{"formula": "Heusler HfPd2Sn(110)", "sg": "Fm-3m, cubic", "case": "6.9 Å film", "xc": "r2SCAN+SOC", "work function φ [eV]": 4.3}
{"formula": "InSc2Zr(100)", "sg": "I4/mmm, tetragonal", "case": "13.1 Å film", "xc": "PBEsol", "work function φ [eV]": 3.5}
{"formula": "IrPtZr4(101)", "sg": "P4/mcc, tetragonal", "case": "4.2 Å film", "xc": "r2SCAN", "work function φ [eV]": 3.5}
{"formula": "Ag3Pd(100)", "sg": "Pmmn, orthorhombic", "case": "7.0 Å film", "xc": "BLYP", "work function φ [eV]": 4.2}
{"formula": "Au4GaSc2Zn(11-20)", "sg": "R-3m, rhombohedral", "case": "11.5 Å film", "xc": "r2SCAN+SOC", "work function φ [eV]": 4.3}
{"formula": "FSeTe", "sg": "P-1, triclinic", "case": "2D sheet, 3 layers", "xc": "r2SCAN+D3(BJ)", "work function φ [eV]": 5.4}
{"formula": "La5SnTe4", "sg": "I4/m", "case": "(110) surface, 14.4 Å film", "xc": "r2SCAN", "work function φ [eV]": 2.6}
{"formula": "Cu3Ni6SbSn2(10-10)", "sg": "P-3m1, trigonal", "case": "10.8 Å film", "xc": "r2SCAN", "work function φ [eV]": 4.6}
{"formula": "BaPb3(0001)", "sg": "R-3m, rhombohedral", "case": "14.3 Å film", "xc": "HSE06", "work function φ [eV]": 3.2}
{"formula": "NbPd", "case": "film with its surfaces parallel to the (100) planes, about 9 Å thick (on the ordered crystal's own axes)", "xc": "HSEsol", "work function φ [eV]": 4.5}
{"formula": "Ge3Rh5", "case": "film with its surfaces parallel to the (100) planes, about 14 Å thick", "xc": "optPBE-vdW", "work function φ [eV]": 4.7}
{"formula": "In2LaMgZn(100)", "sg": "I-4m2, tetragonal", "case": "6.7 Å film", "xc": "r2SCAN+rVV10", "work function φ [eV]": 3.7}
{"formula": "AgAlSr2(010)", "sg": "P21/m, monoclinic", "case": "9.3 Å film", "xc": "r2SCAN+SOC", "work function φ [eV]": 2.8}
{"formula": "Te(0001)", "sg": "P3121, trigonal", "case": "9.9 Å film", "xc": "PBEsol+D3(BJ)", "work function φ [eV]": 4.6, "expt.": "Te (P3121): work function 4.7 eV (contact potential)"}
{"formula": "B2Ta2W(100)", "sg": "P4/mbm, tetragonal", "case": "12.1 Å film", "xc": "HSE06", "work function φ [eV]": 4.3}
{"formula": "RhSn2", "sg": "I4/mcm", "case": "(101) surface, 10.6 Å film", "xc": "HSE06", "work function φ [eV]": 4.4}
{"formula": "CuRhTi(110)", "sg": "I4mm, tetragonal", "case": "6.7 Å film", "xc": "PBEsol", "work function φ [eV]": 4.6}
{"formula": "Ag8Cu(0001)", "sg": "P-31m, trigonal", "case": "6.9 Å film", "xc": "HSE03", "remark": "doubtful", "work function φ [eV]": 4.4}
{"formula": "Ni3Si4(10-11)", "sg": "R-3m, rhombohedral", "case": "9.3 Å film", "xc": "LDA", "work function φ [eV]": 5.1}
{"formula": "CaInMg(001)", "sg": "P4/nmm, tetragonal", "case": "16.4 Å film", "xc": "r2SCAN", "remark": "doubtful", "work function φ [eV]": 2.9}
{"formula": "In4Sn5", "sg": "C2/m", "case": "(010) surface, 9.6 Å film", "xc": "HSE06", "work function φ [eV]": 4.0}
{"formula": "BaLaTe2(10-10)", "sg": "R-3m, rhombohedral", "case": "4.0 Å film", "xc": "r2SCAN", "work function φ [eV]": 2.6}
{"formula": "Au2Sn3", "sg": "R-3c", "case": "(10-11) surface, 11.7 Å film", "xc": "HSEsol+SOC", "work function φ [eV]": 4.6}
{"formula": "Ga2Ge4Ir4Sr(001)", "sg": "I-42m, tetragonal", "case": "4.5 Å film", "xc": "r2SCAN+SOC", "work function φ [eV]": 4.9}